## BiNbO$_4$ (space group P2/c)
HSE06 results
density: 7.699 g/cm³
mean distance to the nearest neighbour: 1.987 Å
lattice constant a: 5.243 Å
lattice constant b: 5.644 Å
lattice constant c: 5.365 Å
β of the conventional cell: 96.16 °
experiment: BiNbO4 (phase not stated): density 7.297 g/cm³ (from XRD lattice parameters)

## NaGeP (space group R3m)
PBEsol results
elastic constant C13: 15.80 GPa
elastic constant C33: 66.33 GPa
elastic constant C44: 15.83 GPa
Poisson's ratio (Hill average): 0.235
longitudinal speed of sound in a polycrystal: 4.930 km/s
transverse speed of sound in a polycrystal: 2.902 km/s

## As$_4$CaMg$_5$ (space group P$\bar{3}$m1), (10$\bar{1}$0)-plane biaxial strain: -3%
HSE06 results
calculated smallest direct gap: 2.009 eV
energy relative to the unstrained cell: 13.34 meV/atom
mean in-plane stress, positive in tension: -3.355 GPa

## Mg3Pd4Zn2 (space group P-3m1)
r2SCAN results
volume: 15 Å³/atom